Calculated properties

crystal, system, method, remark, initial-state contribution to the mean oxygen 1s binding-energy shift from the same atoms in the absence of the defect [eV]
a-InGaZnO (In:Ga:Zn = 1:3:6), "14 O atoms (those within 4 Å of the defect) at an O vacancy holding one H (charge -1; as H on metal; the missing O was bonded to 4 Zn; nearest metals Zn at 1.6 Å, Zn at 1.8 Å, Zn at 1.8 Å, Zn at 2.3 Å and Zn at 3.1 Å)", r2SCAN meta-GGA, "not checked against measurements; a learned potential made the glass; metals trap two of the electrons, and in HSE06 such forms are almost never as stable as charge +1; without the cell's charged background, about 0.2 eV higher per unit of positive charge", -0.18